Simulation summary

At the MACE-MPA-0 (machine-learned potential) level, a neutral Co-site vacancy (next to 10 Co and 2 Rh) in RhCo$_8$ [I4/mmm] (27-atom supercell, Rh-rich conditions) shows a formation energy of 1.71 eV.

According to PBEsol, a neutral F-site vacancy in Cs$_2$KMoF$_6$ [Fm$\bar{3}$m] (30-site supercell, all Δμ = 0 relative to the elemental phases) has a formation energy of 5.55 eV.

At the PBEsol level, a neutral Sb-site vacancy (site 1 of 3) in Sr$_2$AgCu$_3$Sb$_4$ [P$\bar{4}$m2] (30-site supercell, all Δμ = 0 relative to the elemental phases) shows a formation energy of 0.79 eV.

According to HSE06, a neutral Sb antisite on the In site (site 2 of 2) in InAl$_2$Sb$_3$ [Pm] (48-site supercell, all Δμ = 0 relative to the elemental phases) (remark: doubtful: it includes the strain energy of another functional's geometry) has a formation energy of 1.77 eV.

At the HSE06 level, a neutral Mg antisite on the Sr site in SrMg$_5$Bi$_4$ [P$\bar{3}$m1] (40-site supercell, all Δμ = 0 relative to the elemental phases) (remark: doubtful: it includes the strain energy of another functional's geometry) shows a formation energy of 2.30 eV.

At the r²SCAN+rVV10 level, a neutral I antisite on the Pb site in La$_2$PbI$_2$ [R$\bar{3}$m] (35-site supercell, all Δμ = 0 relative to the elemental phases) (remark: doubtful: it includes the strain energy of another functional's geometry) shows a formation energy of -1.08 eV.

According to PBEsol, a neutral Ru vacancy (site 1 of 2) in ScBiRu2O6 [R3] (30-atom cell, from the pure elements) has a formation energy of -1.19 eV.

At the r2SCAN level, a neutral Mn antisite on the Ga site in MnCoGa$_2$ [I4/mmm] (32-site supercell, all Δμ = 0 relative to the elemental phases) (remark: doubtful: it relaxed to a cell whose proportions differ from the given one's by over 8%) shows a formation energy of 0.17 eV.

At the PBEsol+D3 level, a neutral Hg-on-Cd antisite in CdHg3S2Te2 [Amm2] (32-atom cell, from the pure elements) (remark: doubtful: it includes the strain energy of another functional's geometry) shows a formation energy of 0.51 eV.

At the optB88-vdW level, a neutral Tc antisite on the Cl site in TcF$_2$Cl$_2$ [Cmmm] (30-site supercell, all Δμ = 0 relative to the elemental phases) (remark: doubtful: it includes the strain energy of another functional's geometry) shows a formation energy of 2.98 eV.

According to SCAN+rVV10, a neutral Pd antisite on the Zr site (13-fold site) in Zr$_4$PdAg [P4/mmm] (24-site supercell, all Δμ = 0 relative to the elemental phases) (remark: doubtful: it includes the strain energy of another functional's geometry) has a formation energy of 0.59 eV.

According to PBEsol, a neutral B-site vacancy (site 1 of 2) in huntite-type ErAl$_3$B$_4$O$_{12}$ (40-site supercell, all Δμ = 0 relative to the elemental phases) (remark: doubtful) has a formation energy of 11.12 eV.

According to HSE06, a neutral K-site vacancy in KBaSb [P31m] (27-site supercell, all Δμ = 0 relative to the elemental phases) (remark: doubtful: it includes the strain energy of another functional's geometry) has a formation energy of 1.63 eV.

According to LDA, a neutral Sn antisite on the Si site (3-fold site) in GeSi$_2$C$_2$Sn [P6$_3$mc] (36-site supercell, all Δμ = 0 relative to the elemental phases) (remark: doubtful: it includes the strain energy of another functional's geometry) has a formation energy of -0.29 eV.

According to r2SCAN, a neutral Te-site vacancy (next to 2 Cd, 1 Hg and 1 Zn) in Cd$_3$HgZn$_2$Te$_6$ [Pm] (24-site supercell, all Δμ = 0 relative to the elemental phases) has a formation energy of 2.02 eV.

At the r2SCAN level, a neutral In-site vacancy (site 4 of 7) in In$_7$As$_3$Sb$_4$ [Cm] (42-site supercell, all Δμ = 0 relative to the elemental phases) shows a formation energy of 2.53 eV.